Simulation summary

compound	space group	system	functional	result	experimental value
Ba2LuO5	P-1	-	r2SCAN meta-GGA	mass per unit volume 6.45 g/cm3; energy above the convex hull of competing phases 67 meV per atom; atomization energy per atom 5.50 eV/atom; total density of states (TDOS) at E_F 0.15 per eV per atom	-
SrBiRuO6	P312	-	r2SCAN meta-GGA	mass per unit volume 6.09 g/cm3; energy above the convex hull of competing phases 20 meV per atom; atomization energy per atom 4.62 eV/atom	-
Li2Mn2GaTe5	Cc	-	r2SCAN meta-GGA	mass per unit volume 4.51 g/cm3; energy above the convex hull of competing phases 73 meV per atom; atomization energy per atom 3.03 eV/atom; total density of states (TDOS) at E_F 0.35 per eV per atom	-
Sc3Rh3SiP2	P-62m	-	r2SCAN meta-GGA	mass per unit volume 6.47 g/cm3; energy above the convex hull of competing phases -69 meV per atom; atomization energy per atom 5.82 eV/atom; total density of states (TDOS) at E_F 0.54 per eV per atom	-
TlPbOI	C2/m	-	r²SCAN+rVV10	mass per unit volume 7.92 g/cm3; energy above the convex hull of competing phases 9 meV per atom; atomization energy per atom 3.43 eV/atom	-
Ca5Pd3Te2	Cmcm	-	r2SCAN meta-GGA	mass per unit volume 4.72 g/cm3; atomization energy per atom 3.84 eV/atom; total density of states (TDOS) at E_F 0.287 per eV per atom	-
Fe12O15(OH)6·H2O	C2	-	r²SCAN+U+rVV10	mass per unit volume 4.22 g/cm3; energy above the convex hull of competing phases 49 meV per atom	-
ordered Mg0.5Zn0.5Mn	F-43m	-	r2SCAN meta-GGA	mass per unit volume 5.39 g/cm3; energy above the convex hull of competing phases 40 meV per atom; atomization energy per atom 2.45 eV/atom; total density of states (TDOS) at E_F 0.47 per eV per atom	-
NiGeWO6	Pbcn	-	r²SCAN+U	mass per unit volume 7.45 g/cm3; energy above the convex hull of competing phases 23 meV per atom	-
Cu3As2	C2/m	-	r²SCAN+rVV10	mass per unit volume 7.15 g/cm3; energy above the convex hull of competing phases 13 meV per atom; atomization energy per atom 3.69 eV/atom; total density of states (TDOS) at E_F 0.24 per eV per atom	-
Li8Mn3Sn4O15	C2/m	-	r²SCAN+U	mass per unit volume 5.05 g/cm3; energy above the convex hull of competing phases 22 meV per atom	-
MnCo2Sn3	Cmmm	-	r2SCAN meta-GGA	mass per unit volume 8.19 g/cm3; energy above the convex hull of competing phases 83 meV per atom; atomization energy per atom 3.75 eV/atom; total density of states (TDOS) at E_F 0.32 per eV per atom	-
ferric fluoride	Cmcm	-	r²SCAN+U	mass per unit volume 4.09 g/cm3; energy above the convex hull of competing phases 130 meV per atom	FeF3 (R-3c): density = 3.52 g/cm³ (293 K)
SbAsSe3	P3_1	-	r²SCAN+rVV10	mass per unit volume 5.07 g/cm3; energy above the convex hull of competing phases 56 meV per atom; atomization energy per atom 2.95 eV/atom	-
Ba4MgScRuMoO12	Pmmn	-	r²SCAN+U+rVV10	mass per unit volume 6.31 g/cm3; energy above the convex hull of competing phases 3 meV per atom	-
ZnSiBi2	I-42d	no spin	r²SCAN+rVV10	mass per unit volume 7.05 g/cm3; atomization energy per atom 2.68 eV/atom; total density of states (TDOS) at E_F 0.01 per eV per atom	-
Cr4CoAlB4	Pmm2	-	r2SCAN meta-GGA	mass per unit volume 6.19 g/cm3; energy above the convex hull of competing phases 50 meV per atom; atomization energy per atom 5.10 eV/atom; total density of states (TDOS) at E_F 0.41 per eV per atom	-
Al2ZrS5	P3m1	-	r²SCAN+rVV10	mass per unit volume 3.05 g/cm3; energy above the convex hull of competing phases 23 meV per atom; atomization energy per atom 5.04 eV/atom; total density of states (TDOS) at E_F 0.03 per eV per atom	-
Nb2SiO5	C2/c	-	r2SCAN meta-GGA	mass per unit volume 5.09 g/cm3; energy above the convex hull of competing phases 59 meV per atom; atomization energy per atom 6.66 eV/atom	-
MnNi4Be2Ga	P4/mmm	-	r2SCAN meta-GGA	mass per unit volume 7.62 g/cm3; energy above the convex hull of competing phases 57 meV per atom; atomization energy per atom 4.40 eV/atom; total density of states (TDOS) at E_F 0.26 per eV per atom	-
Mg2NiP2	I-4m2	-	r²SCAN+rVV10	mass per unit volume 2.96 g/cm3; energy above the convex hull of competing phases 406 meV per atom; atomization energy per atom 3.44 eV/atom; total density of states (TDOS) at E_F 0.49 per eV per atom	-
Co3Bi	P4/nmm	-	r²SCAN+rVV10	mass per unit volume 9.88 g/cm3; energy above the convex hull of competing phases 165 meV per atom; atomization energy per atom 4.21 eV/atom; total density of states (TDOS) at E_F 0.71 per eV per atom	-
CoNiIr3In2	Aem2	-	r2SCAN meta-GGA	mass per unit volume 14.73 g/cm3; energy above the convex hull of competing phases 120 meV per atom; atomization energy per atom 5.09 eV/atom; total density of states (TDOS) at E_F 0.55 per eV per atom	-
NiPd2O3	Cm	-	r²SCAN+U	mass per unit volume 7.76 g/cm3; energy above the convex hull of competing phases 34 meV per atom; total density of states (TDOS) at E_F 0.19 per eV per atom	-
Cu3Si2Bi3	Pm	-	r²SCAN+rVV10	mass per unit volume 8.47 g/cm3; energy above the convex hull of competing phases 69 meV per atom; atomization energy per atom 3.68 eV/atom; total density of states (TDOS) at E_F 0.23 per eV per atom	-
CrSn2O6	P2_1/c	-	r²SCAN+U+rVV10	mass per unit volume 6.40 g/cm3; energy above the convex hull of competing phases 54 meV per atom	-
CoNi	P-3m1	-	r2SCAN meta-GGA	mass per unit volume 9.19 g/cm3; energy above the convex hull of competing phases 32 meV per atom; atomization energy per atom 4.68 eV/atom; total density of states (TDOS) at E_F 0.96 per eV per atom	-
Au2O3Se3S	C2/m	-	r²SCAN+rVV10	mass per unit volume 6.91 g/cm3; energy above the convex hull of competing phases -10 meV per atom; atomization energy per atom 3.61 eV/atom	-
Nb3C	P2_1/m	-	r2SCAN meta-GGA	mass per unit volume 7.99 g/cm3; energy above the convex hull of competing phases 26 meV per atom; atomization energy per atom 7.15 eV/atom; total density of states (TDOS) at E_F 0.51 per eV per atom	-
ErFe3N4	Cmc2_1	-	r2SCAN meta-GGA	mass per unit volume 6.72 g/cm3; energy above the convex hull of competing phases 93 meV per atom	-
GeTe	R-3m	-	r²SCAN+rVV10	mass per unit volume 5.84 g/cm3; energy above the convex hull of competing phases -36 meV per atom; atomization energy per atom 3.35 eV/atom; total density of states (TDOS) at E_F 0.03 per eV per atom	GeTe (R3m): cohesive energy = 589 kJ/mol (heats of formation); GeTe (rhombohedral, R3m): density = 6.19 g/cm³
AgNbS3	P3_1	-	r2SCAN meta-GGA	mass per unit volume 4.53 g/cm3; energy above the convex hull of competing phases 36 meV per atom; atomization energy per atom 4.38 eV/atom	-